DFT results

compound; case; method; remark; ⁹⁹Tc quadrupole coupling χ = eQV_zz/h [MHz]
monoclinic HfO₂; Tc on the Hf site, charge +1, spin 1, about C1 symmetry, nucleus: Tc with 7 O at 1.93 to 2.15 Å, part of the defect and with the most spin; DD-PBE0 on HSE06 geometries; not checked against measurements; -26.8
beta-Si₃N₄; Tc on the Si site, charge 0, spin 1/2, about Cs symmetry, nucleus: Tc with 4 N at 1.87 to 2.02 Å, part of the defect and with the most spin; PBEsol on HSE06 geometries; not checked against measurements; 33.3